Computed values

crystal; space group; system; theory; remark; result
CsPH; C2/m; -; hybrid DFT (HSE06); -; formation energy -0.35 eV/atom
InGaAl2Sb4; P222; +1.12% shear strain between [010] and [100]; hybrid DFT (HSE06); -; theoretical band gap 0.00 eV
trigonal HfZr₃Sb₂P₂; P3m1; under biaxial strain of -1.5% in the (101̄0) plane; DFT-PBEsol; -; volume 20.1 Å³/atom
Cr6AlP; Pm-3; -; DFT (r2SCAN); -; bulk modulus 251 GPa
tetragonal CsKNa₂Cd₄P₄; I4mm; -; DFT-PBEsol; -; formation energy -0.30 eV/atom
ilmenite CdSnO3; R-3; -2.4% uniaxial strain along [1-100]; DFT (r2SCAN); -; volume 12.9 Å³/atom
rhombohedral intermetallic Lu₄Co₂NiZn; R3̄m; -; DFT (r2SCAN); -; formation energy -0.24 eV/atom
C15 TiCo₂; -; -; PET-OMat-S (machine-learned potential); -; formation energy -0.31 eV/atom
monoclinic C₂H₁₂Ga₂N₂; P2₁/c; 0.5 GPa; rVV10; doubtful; hole mass (harmonic mean over directions) 1.913 m_e
InAl2B2As5; P1; P1 order with 50% unlike pairs; MS-PBEl; doubtful: it includes the strain energy of another functional's geometry; energy relative to the Cm order with 37% unlike pairs 9.527 meV/atom
rhombohedral magnesium zinc sulfide (Mg₄ZnS₅); R3m; -; hybrid DFT (HSE06); -; theoretical smallest direct gap 3.900 eV
cubic intermetallic PtRh₃Al₄; Im3̄m; -; hybrid DFT (HSE06); without LO-TO splitting; highest zone-center phonon frequency 325 cm-1
tetragonal intermetallic MgAu₅Ag₂; I4/mmm; -; vdW-DF3-opt2; -; volume 17.3 Å³/atom
WFe2Ni5; I4/mmm; -; rev-vdW-DF2; -; "density of states within about 0.2 eV of the Fermi level 0.963 states/eV per atom; spin polarisation near the Fermi level -67.25 %; largest spin moment on one atom 2.098 μB"
cubic intermetallic Mn₂CoIn; F4̄3m; +3.6% equibiaxial strain in (001), other strain components zero; DFT-PBEsol; doubtful; "density of states within about 0.2 eV of the Fermi level 0.768 states/eV per atom; mean Fermi velocity 1.994 10⁵ m/s; spin polarisation near the Fermi level -7.35 %; largest spin moment on one atom 3.301 μB; magnetocrystalline anisotropy (positive for an easy axis) -0.027 meV/atom; magnetocrystalline anisotropy per volume (positive for an easy axis) -0.302 MJ/m³"
monoclinic tantalum silicide (TaSi₂); C2/m; -2% uniaxial deformation along [001]; PET-OMAD-S (machine-learned potential); -; "energy relative to the unstrained cell 4.304 meV/atom; uniaxial stress, positive in tension -4.208 GPa"